Calculated properties

Compound & Symmetry & Theory & Elastic constant C44 [GPa] & Poisson's ratio (Hill average) & Longitudinal speed of sound in a polycrystal [km/s] & Transverse speed of sound in a polycrystal [km/s] & Elastic Debye temperature [K] \\
\hline
La2ScAlO6 & No. 123 & MACE-MPA-0 (machine-learned potential) & 96.18 & 0.257 & 7.197 & 4.119 & 591.3 \\
YIn2N3 & No. 164 & PET-MAD-S 1.6 (machine-learned potential) & 81.99 & 0.259 & 6.245 & 3.562 & 499.1 \\